DFT results

- CoNi7B8 (space group Cmm2): DFT-r2SCAN volume per atom 7.9 A^3/atom